Simulation summary

[r²SCAN] rhombohedral Al₆GaSb₇ (R3m, #160): mean electron mass = 0.09 m_e